First-principles data

[r2SCAN+rVV10//rev-vdW-DF2] adsorbed PtF5 on Pt(111) (remark: the same calculation in rev-vdW-DF2 missed its lab check on binding energies): harmonic free energy of adsorption at 10 Pa (200 °C) = -2.83 eV, harmonic free energy of adsorption at 10 Pa (300 °C) = -2.55 eV, harmonic free energy of adsorption at 10 Pa (400 °C) = -2.27 eV
[HSE] Nb on Hf's site beside a vacancy of S in free-standing monolayer 1T-HfS2 (remark: such sites, shapes and spins missed their lab check): net spin moment (charge 0) = 3 μB, distance from the Nb atom to its nearest neighbour, S (charge 0) = 2.40 Å, Bader charge of the Nb atom (charge 0) = 1.52 e, net spin moment (charge -1) = 4 μB, distance from the Nb atom to its nearest neighbour, S (charge -1) = 2.48 Å, Bader charge of the Nb atom (charge -1) = 1.40 e
[PBEsol on HSE06 geometries] zinc-blende GaP in F-43m, interstitial H, charge 0, spin 1/2, about C3v symmetry, nucleus: P with 1 H at 1.50 Å and 4 Ga at 2.38 to 2.63 Å, 2.63 Å from the atom with the most spin (remark: this charge is never the stable one; the isotropic part lacks core polarization; in a test radical the isotropic part was over 25% off the all-electron value): isotropic ³¹P hyperfine coupling a = 172 MHz, axial ³¹P hyperfine coupling b (A∥ = a + 2b) = -6.65 MHz
[r²SCAN] O_i defect in amorphous In-Ga-Zn oxide, cation ratio In:Ga:Zn = 1:3:6, where the defect of charge 0 is a peroxide species, each O coordinated to Ga and Zn, the first at 1.88 and 2.04 Å, the second at 1.99 and 2.00 Å, respectively (remark: a learned potential made the glass; not checked against measurements, and a related check on crystals missed; a single hole may be bound too weakly; one site in one model; a lower form of another sort isn't counted): effective correlation energy U = -0.51 eV
[r2SCAN ΔSCF] HfSiO4 in I41/amd, F on O's site next to a vacancy of O, charge +1, atom: O with 1 Si at 1.65 Å and 2 Hf at 2.12 to 2.24 Å, 2.4 Å from the defect (remark: such values missed their lab check): core-level O 1s binding-energy shift (relative to the perfect crystal) = 0.44 eV, initial-state part of the O 1s shift (relative to the perfect crystal) = 0.54 eV, final-state (screening) part of the O 1s shift (relative to the perfect crystal) = -0.10 eV
[r2SCAN on r2SCAN+rVV10 geometries] a-SiC:H with 42 at.% H (modeled as Si40C44H60), reaction Si-Si + HCl → Si-Cl + H-Si of one molecule with one Si-Si bond, lowest among the bonds of this kind examined (remark: the same calculation in r2SCAN+rVV10 missed its lab check on reaction energies; the glass is a bond-switching model): reaction energy (from the free gas and the empty glass, negative if favourable) = -0.68 eV
[ωB97X-D3(BJ)] gaseous AsH2(SMe), name: (methanethiolato)arsine: As-H distance (center to ligand) = 1.521 Å, As-S distance = 2.212 Å, H-As-H angle = 92 degrees, H-As-S angle = 97 degrees
[HSE] amorphous La2O3 on amorphous SiO2, O atom (bonded to 1 Si at 1.61 Å and 2 La at 2.59 to 2.63 Å; 0.6 Å into the amorphous La2O3 from the interface) in a stack (remark: one small model of the interface): intrinsic-atomic-orbital (IAO) charge of O (ground state) = -0.90 e
[LAK on r2SCAN geometries] amorphous In-Zn oxide (In:Zn = 5:1), O atom (bonded to 3 In and 1 Zn; 3.53 Å from the defect) at an O vacancy holding two H (charge 0; as two H on metals; the missing O was bonded to 4 In and 1 Zn; nearest metals Zn at 1.7 Å, In at 2.4 Å, In at 2.6 Å, In at 2.7 Å and In at 2.7 Å) (remark: such values missed their lab check; a learned potential made the glass): quadrupole coupling C_Q of ¹⁷O = -1.59 MHz
[r²SCAN] PbNbS2 in P63/mmc, r2SCAN structure: ballistic conductance per area (across the (0001) plane) = 0.134 ×10¹⁵ S/m², ballistic conductance per area (across the (10-10) plane) = 0.362 ×10¹⁵ S/m², ballistic conductance per area (across the (11-20) plane) = 0.344 ×10¹⁵ S/m², ballistic conductance per area (across the (10-11) plane) = 0.365 ×10¹⁵ S/m²
[r²SCAN] a-InGaZnO4 model prepared by cooling at 270 K/ps, 96 O atoms, non-defective cell, melt-quench realization 1 (remark: not checked against measurements; a learned potential made the glass): mean initial-state O 1s binding-energy shift (of the 9 bonded to 1 In, 1 Ga and 2 Zn, relative to the mean of all) = 0.17 eV, mean initial-state O 1s binding-energy shift (of the 5 bonded to 1 In and 3 Zn, relative to the mean of all) = 0.15 eV
[r²SCAN] tetragonal (P42/nmc) ZrO2 co-doped with Gd on 3.12% and Sc on 3.12% of the cation sites, with compensating vacancies on 1.56% of the O sites, cell and ions relaxed to zero stress, single Zr30GdScO63 SQS cell (remark: the same calculation in r2SCAN+rVV10 missed its lab check): mean static permittivity (at fixed strain) = 51.5, lowest principal static permittivity (at fixed strain) = 19.5, middle principal static permittivity (at fixed strain) = 65.2, highest principal static permittivity (at fixed strain) = 69.8
[RPBE//rev-vdW-DF2] the reaction Ru(cymene)(chd)(g) → Ru(s) + cyclo[C(C(CH2)(CH3))CHCHC(CH3)CHCH](g) + C6H6(g) + 2 H2(g), chd: 1,3-cyclohexadiene, cymene: p-cymene (remark: this method missed its lab check, putting depositions too far uphill): electronic reaction energy = -0.09 eV, reaction free energy with each gas at 1 bar (200 °C) = -2.68 eV, reaction free energy with each gas at 1 bar (300 °C) = -3.13 eV, reaction free energy with each gas at 1 bar (400 °C) = -3.58 eV
[r2SCAN-D4//ωB97X-D3(BJ)] gas-phase dissociative ionization e⁻ + SiH(NMe2) → SiH⁺ + NMe2 + 2 e⁻ (remark: not checked against measurements): thermochemical threshold energy at 0 K = 12.06 eV
[DD-PBE0 on HSE06 geometries] zinc-blende Si0.5Ge0.5, complex formed by substitutional phosphorus on the silicon site and a vacancy on the silicon sublattice, an ordered alloy, charge 0, spin 1/2, about C1 symmetry, nucleus: Ge with 1 P at 2.44 Å and 2 Si at 2.48 to 2.49 Å, 3.48 Å from the atom with the most spin (remark: the ground state is unsure): net spin on the atom (in its Voronoi cell) = 0.032 electrons
[ωB97M-V//ωB97X-D3(BJ)] gaseous TeMe(SMe), name: (methanethiolato)(methyl)tellurium: Te 5p share of the orbital emptied by vertical ionization = 91 %, root-mean-square radius of the orbital emptied by vertical ionization = 1.7 Å
[DD-PBE0] peroxide center from intrinsic hole trapping (q = +2) in amorphous indium-gallium-zinc oxide with a metal atom ratio of 1:2:1, average taken over sites lying at the VB edge E_V (remark: a learned potential made the glass; not checked against measurements, and a related check on crystals missed): transition level below conduction band (+2/0) = 2.28 eV, transition level above valence band (+2/0) = 1.51 eV
[optB88-vdW//rev-vdW-DF2] reaction tmeda* → CH3N(CH3)CH2CHN(CH3)CH3* + H* on Ni-terminated δ-Ni2Si(100) (axes b < a < c), tmeda: tetramethylethylenediamine (remark: not checked against measurements): reaction energy (each species adsorbed separately) = 0.49 eV
[transition-state theory on rev-vdW-DF2//r2SCAN+rVV10] OH-terminated amorphous HfO2 (6.7 OH nm⁻²), reaction Hf(NMe2)4 → HfC8H24N4(H)* (in which the surface's O-H bond parts, with what it took from the surface in brackets; Hf(NMe2)4 = tetrakis(dimethylamido)hafnium) at a full inhibitor layer of methanethiol (bound by MeSH + OH* → CH3S* + H2O; 3.3 per nm²), less one molecule per cell,, lateral cell area 1.19 nm², under 10 Pa of gas (remark: not checked against measurements; one patch of a glass that a learned potential made; the product can fall back, so it assumes a further step that takes 1 s; with estimated vibrations): log10 of the net rate per site in s⁻¹, ignoring competing reactions (150 °C) = -2.7, log10 of the net rate per site in s⁻¹, ignoring competing reactions (250 °C) = -6.2, log10 of the net rate per site in s⁻¹, ignoring competing reactions (350 °C) = -8.5
[B2GP-PLYP-D3(BJ)//ωB97X-D3(BJ)] gas-phase dissociative electron attachment e⁻ + tBu-dad → (CH3)2CNCHCHNC(CH3)3 + CH3⁻, parent molecule: 1,4-di-tert-butyl-1,4-diazabutadiene (remark: not checked against measurements; spin-contaminated): thermochemical threshold energy at 0 K = 2.93 eV
[HISS] threefold-coordinated Si atom with one dangling bond and three Si neighbours, near the interface between HfSiO4 and Si(001), 0.5 Å into the Si from interface 2, the lower (001) face of Si against HfSiO4, total charge +1, reaction: Si-H + H in a bond of the channel → bare Si + H2 (remark: one path at one site in one model; the H2 is bound to the site; the same calculation in HSE06 missed its lab check): forward barrier = 0.88 eV, reverse barrier = 0.62 eV, reaction energy (final less initial state) = 0.26 eV
[ωB97M-V//ωB97X-D3(BJ)] the gas-phase dissociative electron attachment e⁻ + SiMe2(OMe) → SiMe(OMe)⁻ + CH3 (remark: not checked against measurements): thermochemical threshold energy at 0 K = 2.08 eV
[LAK with a full core hole on r2SCAN geometries] amorphous-phase In2O3, O atom (of a hydroxyl; neighbours In at 2.17 Å (which has 6 O), In at 2.35 Å (6 O); H at 0.995 Å; 0.99 Å from the defect) at interstitial H (charge +1; as a hydroxyl; nearest metals In at 2.4 Å, In at 2.4 Å, In at 2.8 Å, In at 2.9 Å and In at 3.3 Å) (remark: such values missed their lab check; a learned potential made the glass): shift of the onset of the O K-edge absorption (relative to the same atom without the defect) = 1.71 eV, shift of the centroid of the O K-edge absorption (relative to the same atom without the defect) = 1.55 eV
[HSE] amorphous Al2O3 film on a β-Ga2O3(-201) substrate, Ga atom (bonded to 6 O at 1.91 to 2.22 Å; 0.1 Å into the β-Ga2O3 from the interface) in a stack (remark: one small model of the interface; the glass has partly ordered): intrinsic-atomic-orbital (IAO) charge of Ga (ground state) = 1.13 e